| Compound | Case | Theory | Remark | Result |
|---|---|---|---|---|
| bare Ru(0001) | reaction Hf(NMe2)4 → Hf(NMe2)3* + NMe2* (Hf(NMe2)4 = tetrakis(dimethylamido)hafnium) at a full inhibitor layer of phenol (bound by phenol → C6H5O* + ½ H2; 2.5 per nm²), 1.57 nm² cell, gas at 10 Pa | transition-state theory on r2SCAN+rVV10 | not checked against measurements; from a constrained structure, not a true saddle; the inhibitors move aside, over an unknown barrier; with estimated vibrations | log10 of the prefactor of the reaction from the adsorbed state in s⁻¹ (250 °C) 8.6; log10 of the rate constant of the reaction from the adsorbed state in s⁻¹ (250 °C) -8.6 |
| clean (100)-oriented TiN surface | reaction [C6H6N]* + Mo(cht)(CO)3 → [C6H6N]Mo(cht)(CO)2* + CO (Mo(cht)(CO)3 = tricarbonyl(cycloheptatriene)molybdenum) at a full inhibitor layer of aniline (bound by aniline → C6H6N* + ½ H2; 4.5 per nm²), less one molecule per cell,, supercell area 1.78 nm², p_gas = 10 Pa | transition-state theory on r2SCAN+rVV10 | not checked against measurements; a spectator ligand has slipped on or left its metal; its electronic state is in doubt; with estimated vibrations | log10 of the prefactor of the reaction from the adsorbed state in s⁻¹ (250 °C) 10.8 |
| amorphous HfO2 with 6.7 OH per nm² | reaction [C6H6N]* + HfCp(OMe)3 → OMe* + [C6H6N]Hf(C5H5)(OMe)2 (HfCp(OMe)3 = (cyclopentadienyl)trimethoxohafnium) at a full inhibitor layer of aniline (bound by aniline + OH* → C6H6N* + H2O; 4.2 per nm²), less one molecule per cell,, 1.19 nm² cell, gas at 10 Pa | transition-state theory on r2SCAN+rVV10 | not checked against measurements; from a constrained structure, not a true saddle; one patch of a glass that a learned potential made; the products lie above the transition state; with estimated vibrations | log10 of the prefactor of the reaction from the adsorbed state in s⁻¹ (250 °C) 4.8; log10 of the rate constant of the reaction from the adsorbed state in s⁻¹ (250 °C) -3.9 |
| clean Cu(111) | reaction [C4H11O3Si]* + Ru(tmm)(CO)3 → [C4H11O3Si]Ru(tmm)(CO)2* + CO (Ru(tmm)(CO)3 = tricarbonyl(trimethylenemethane)ruthenium) at a full inhibitor layer of butyltrihydroxysilane (bound by Si(nBu)(OH)3 → SiC4H11O3* + ½ H2; 5.4 per nm²), supercell area 1.48 nm², p_gas = 10 Pa | transition-state theory on r2SCAN+rVV10 | not checked against measurements; from a constrained structure, not a true saddle; the reference layer relaxed to a lower form; with estimated vibrations | log10 of the prefactor of the reaction from the adsorbed state in s⁻¹ (250 °C) 12.6; log10 of the rate constant of the reaction from the adsorbed state in s⁻¹ (250 °C) -47.6 |
| clean W(110) | reaction [C4H9S]* + AlEt3 → Et* + [C4H9S]AlEt2 (AlEt3 = triethylaluminium) at a full inhibitor layer of butanethiol (bound by BuSH → C4H9S* + ½ H2; 6.1 per nm²), less one molecule per cell,, supercell area 1.48 nm², p_gas = 10 Pa | transition-state theory on r2SCAN+rVV10 | not checked against measurements; from a constrained structure, not a true saddle; the reference layer relaxed to a lower form; with estimated vibrations | log10 of the prefactor of the reaction from the adsorbed state in s⁻¹ (250 °C) 10.1; log10 of the rate constant of the reaction from the adsorbed state in s⁻¹ (250 °C) 0.4 |